r2SCAN+rVV10 predicts that the reaction O-H* + Hf(NMe2)4 → O-Hf(NMe2)3* + HNMe2 (Hf(NMe2)4 = tetrakis(dimethylamido)hafnium) at a full inhibitor layer of benzoic acid (bound by PhCOOH + OH* → C7H5O2* + H2O; 5.0 per nm²), less one molecule per cell, on a-HfO2 slab with 6.7 surface OH per nm² (surface cell area 1.19 nm²) (remark: not checked against measurements; a surface atom is drawn up, over an unknown barrier; one patch of a glass that a learned potential made; the inhibitors move aside, over an unknown barrier) has a reaction energy from the separated reactants to the adsorbed products of 1.07 eV.